Calculated properties

CuZnAuSiTe<sub>4</sub> (I-4), temperature: 300
functional: Boltzmann equation in r2SCAN+rVV10
Tr(κ<sub>L</sub>)/3 at 300 K from DFT (r2SCAN) and the Boltzmann transport equation: 1.04 W/(m·K)
minimum over directions of the lattice thermal conductivity κ<sub>l</sub> at 300 K from r2SCAN Boltzmann transport: 0.82 W/(m·K)
r2SCAN Boltzmann-transport lattice thermal conductivity anisotropy (highest/lowest direction) at 300 K: 1.40
average phonon linewidth-to-frequency ratio at 300 K from the Boltzmann transport equation with r2SCAN: 3.76 %
relative coherence contribution to the lattice thermal conductivity at 300 K (BTE, r2SCAN): 8.37 %

ScGa3N4 (Cm)
functional: DFT (r2SCAN)
ΔH<sub>f</sub>: -0.9 eV atom⁻¹

Hf<sub>4</sub>Ta<sub>8</sub>BiSb<sub>2</sub>As (Pmm2)
functional: DFT (PBEsol)
total magnetic moment per atom: 0.0 μ_B/atom

wurtzite AlSb (P63mc), temperature: 900, bands: hse06, carriers: electrons, doping: 19
functional: AMSET without the carriers' screening of phonons (r2SCAN's bands fitted to HSE06's, with spin-orbit coupling)
POP share of the total electron scattering rate at 900 K (pure crystal): 54 %
intrinsic electron–polar-phonon scattering rate at 900 K: 37.4 per ps
n-type electrical conductivity from AMSET at a carrier density of 10¹⁹ cm⁻³ and T = 900 K: 94 S/cm
n-type Seebeck coefficient S (10¹⁹ cm⁻³, 900 K, AMSET): -516 μV K⁻¹

K<sub>2</sub>Ba<sub>2</sub>TeO<sub>6</sub> (C2/c), (100) slab
functional: DFT (r2SCAN)
remark: may be polar
surface energy σ: 1.0 J/m²

Ag<sub>2</sub>NiO<sub>3</sub> (Cm)
functional: DFT (r2SCAN)
ΔH<sub>f</sub>: -0.5 eV atom⁻¹

ordered K<sub>0.5</sub>Na<sub>0.5</sub>Au<sub>2</sub> (F-43m)
functional: BEEF-vdW
density ρ: 10.17 g cm⁻³
density of states at the Fermi energy: 0.29 per eV per atom

Cu<sub>3</sub>CdSi<sub>4</sub>O<sub>12</sub> (Im-3)
functional: r2SCAN+U
density ρ: 6.02 g cm⁻³
energy relative to the most stable decomposition products: 188 meV per atom

Cu<sub>2</sub>ZnBSe<sub>3</sub>Br (Pmn2<sub>1</sub>)
functional: hybrid DFT (HSE06)
theoretical VBM–CBM gap: 1.6 eV

AcBr<sub>3</sub> (actinium(III) bromide) (R-3c)
functional: r2SCAN, averaged at 300 K, over all directions
average effective mass of holes: 5.32 m0

Nb6InSn (Pm-3)
functional: DFT (PBEsol)
shear elastic modulus: 22 GPa
elastic modulus: 64 GPa

CaSnTeSe (P4/nmm)
functional: r2SCAN+rVV10
atomic volume: 29 Å³ per atom

ThMoTcGe<sub>2</sub> (I-4m2)
functional: DFT (PBEsol)
total magnetic moment per atom: 0.0 μ_B/atom

YSbO<sub>4</sub> (P2/c)
functional: hybrid DFT (HSE06)
theoretical VBM–CBM gap: 4.4 eV

half-Heusler TiNiGe (F-43m)
functional: r2SCAN+rVV10
ΔH<sub>f</sub>: -0.8 eV atom⁻¹

Ti<sub>2</sub>NbHgB<sub>4</sub> (P-6m2)
functional: DFT (PBEsol)
shear elastic modulus: 122 GPa
elastic modulus: 304 GPa